First-principles data

We ran PBEsol on orthorhombic In3GaAsSb3 (#38) and found that its formation energy per atom is -0.11 eV atom⁻¹.
We ran PET-OMat-S (machine-learned potential) on FeCo6Ni (Pm) and found that its formation energy per atom is 0.01 eV atom⁻¹.
When ScNbP2 (Pmc21) is calculated with PBEsol, the formation energy per atom is -1.01 eV atom⁻¹.
We ran r2SCAN on trigonal HfZrSiN3 (#156) and found that its formation energy per atom is -1.18 eV atom⁻¹.
We ran r2SCAN on tetragonal FeCoPt3Ni3 (#115) (remark: doubtful: it includes the strain energy of another functional's geometry) and found that its formation energy per atom is -0.17 eV atom⁻¹.
We ran PBE on orthorhombic LuCoGe (#62) and found that its formation energy per atom is -0.69 eV atom⁻¹.
We ran AM05 on tetragonal TiMoRu2 (#123) (remark: doubtful: it includes the strain energy of another functional's geometry) and found that its formation energy per atom is -0.26 eV atom⁻¹.
We ran PET-OMAD-S (machine-learned potential) on trigonal Zn6S3SeTe2 (#156) and found that its formation energy per atom is -0.60 eV atom⁻¹.
We ran PBE on cubic Li2S (#224) (remark: doubtful: it includes the strain energy of another functional's geometry) and found that its formation energy per atom is -1.02 eV atom⁻¹. As measured, Li2S (Fm-3m) has a formation enthalpy of -441.4 kJ/mol (298.15 K).
When orthorhombic Mg5S3SeTe (#44) is calculated with PET-OMat-S+D3(BJ) (machine-learned potential), the formation energy per atom is -1.28 eV atom⁻¹.
When tetragonal HgFI (#115) is calculated with RPBE+D3 (remark: doubtful: it includes the strain energy of another functional's geometry), the formation energy per atom is -0.77 eV atom⁻¹.
When monoclinic Cd3GeO4 (#8) is calculated with LDA (remark: doubtful: it includes the strain energy of another functional's geometry), the formation energy per atom is -1.15 eV atom⁻¹.
When monoclinic TaNbAsP (#8) is calculated with SevenNet-l3i5 (machine-learned potential), the formation energy per atom is -0.79 eV atom⁻¹.
When rhombohedral MgCdAlGa3S8 (#160) is calculated with LDA, the formation energy per atom is -0.93 eV atom⁻¹.
We ran PBE+U on trigonal Na2Mn6AgO12 (#147) and found that its formation energy per atom is -1.81 eV atom⁻¹.
We ran PBEsol on rhombohedral Cs4MnNi3F12 (#166) and found that its formation energy per atom is -2.21 eV atom⁻¹.